[r2SCAN meta-GGA] VFe2B4 in Immm, (011) surface plane, a half-occupied layer of V termination above Fe: electron work function = 4.09 eV
[r2SCAN meta-GGA] YFe4Si2 in Pnnm, neutral Si vacancy (V_{Si}), Si-rich conditions: E_form = 3.11 eV
[r2SCAN meta-GGA] TaFeCoGa in F-43m, (111) surface plane, 0.25 Co (out of Co) termination above Ta and, on the other side, 0.75 Co (out of Co) termination above Ga: surface energy γ̄ (mean of top and bottom surfaces) = 2.84 J/m², mean tensile surface stress τ (in-plane average) = 2.2 N/m
[r2SCAN meta-GGA] M'-LuTaO4 in P2/c, Lu and Ta on each other's sites, charge: 0: swap energy ΔE_swap for two nearby atoms = 2.18 eV
[r2SCAN with HSE06 band edges] SrCaSn in Pnma, Ca vacancy (V_{Ca}), defect formation energy minimized over growth conditions: E_form at the VBM (q = +2) = 2.12 eV, E_form at the VBM (q = 0) = 1.99 eV, E_form at the VBM (q = -1) = 2.00 eV, E_form at the VBM (q = -2) = 2.05 eV
[HSE06 hybrid DFT] Ca4SiN4 in P2_1/c, Al-for-Si substitution (Al_{Si}): double donor level (2+/+) above Ev = 0.36 eV, double donor level (2+/+) below Ec = 2.10 eV, donor level (+/0) above Ev = 0.40 eV, donor level (+/0) below Ec = 2.06 eV, acceptor level (0/−) above Ev = 0.59 eV, acceptor level (0/−) below Ec = 1.88 eV
[r2SCAN meta-GGA] HfMnSi in Pnma, (100) surface plane, a half-occupied layer of Hf termination above Hf: electron work function = 3.42 eV
[r2SCAN with HSE06 band edges] Na2Sb4O7 in C2/c, Tb-for-Na substitution (Tb_{Na}), defect formation energy minimized over growth conditions: E_form at the VBM (q = +2) = -2.71 eV, E_form at the VBM (q = 0) = 2.89 eV